compound	space group	functional	calculated energy gap [eV]
TiP2O6F2	P-3m1	HSE06 hybrid DFT	4.08